Formula	Symmetry	Method	Remark	Electronic DOS in a window of about ±0.4 eV centered on the Fermi energy [states/eV per atom]
ordered PtS$_{0.5}$SeTe$_{0.5}$	Pm, No. 6	optB88-vdW	doubtful: it relaxed to a cell whose proportions differ from the given one's by over 8%	0.227